First-principles data

compound; symmetry; case; functional; remark; result
SiH3CH3* → CH3* + SiH3* on silicon-terminated C54-TiSi2(111) with 3.7 preadsorbed N(CH3)2/nm²; -; in-plane cell area 1.36 nm²; rev-vdW-DF2; the layer rearranges into a higher form than its reference, and a lower one may exist; "C-Si distance in the transition state (breaking bond) 2.24 Å; magnitude of the transition state's imaginary frequency (rigid slab) 284 cm-1; net Bader charge on the adsorbate in the transition state -0.58 e; zero-point correction to the forward barrier -0.07 eV"
cubic SiC (3C, F-43m) with 3.12% of the carbon atoms replaced by zinc (1.5×10²¹ cm⁻³); -; neutral dopants in a periodic supercell, undoped r2SCAN lattice parameters, without SOC; r2SCAN meta-GGA; "not checked against measurements; the valence band edge is ill-defined"; "mean energy of the minority-spin Zn p level in the conduction band (above the valence band edge) 1.92 eV; bottom of the minority-spin Zn p level in the conduction band (above the valence band edge) 1.82 eV; top of the minority-spin Zn p level in the conduction band (above the valence band edge) 2.07 eV; filling of the minority-spin Zn p level in the conduction band 1.0 %; share on Zn of the minority-spin Zn p level in the conduction band 28 %"
Hf(CH3)(NH2)Cp2 adsorbed on Hf/N-terminated HfN(100); -; -; r²SCAN+rVV10//rev-vdW-DF2; the same calculation in rev-vdW-DF2 missed its lab check; formation energy (against Hf(s), CH4(g), NH3(g) and H2(g)) 8.31 eV
gaseous Ti(C2H5)(CH3)Cp2; -; -; ωB97X-D3(BJ); -; dipole moment 1.53 D
SiCl3 adsorbed on Si/Ti-terminated Ti5Si3(0001); -; -; optB88-vdW//rev-vdW-DF2; "the same calculation in rev-vdW-DF2 missed its lab check; the program warned about an electronic state"; formation energy (against HCl(g), SiH4(g) and H2(g)) -5.15 eV
gaseous Mo(CO)5(thf); -; name: pentacarbonyl(tetrahydrofuran)molybdenum; ωB97X-D3(BJ); -; zero-point energy 4.390 eV
bare CoSi2(111) slab whose topmost trilayer is Si–Co–Si; -; "surface Co atom (bonded to 7 Si, and to Al of the adsorbate; 0.6 Å below the adsorbate-free surface's top heavy atom) beside intact adsorbed Al(NMe2)3, coverage = 0.91/nm2"; r²SCAN+rVV10; -; "shortest bond length Co-Si 2.22 Å; longest bond length Co-Si 2.34 Å; bond length Co-Al (to the adsorbate) 2.42 Å"
GaAs; F-43m, cubic; ordered alloy with Mn substituting for 1 of 8 Ga atoms, F-43m Ga7MnAs8 cell, zero net charge, [111] tensile loading, transverse and shear stresses relaxed; r2SCAN meta-GGA; -; "magnetic moment (per 16-atom cell, at 12.5% tensile strain) 4.05 μB; magnetic moment (per 16-atom cell, at 15% tensile strain) 4.07 μB; magnetic moment (per 16-atom cell, at 16.6% tensile strain) 4.09 μB; magnetic moment (per 16-atom cell, at 17.5% tensile strain) 4.09 μB; magnetic moment (per 16-atom cell, at 18.8% tensile strain) 4.11 μB; magnetic moment (per 16-atom cell, at 20% tensile strain) 4.47 μB"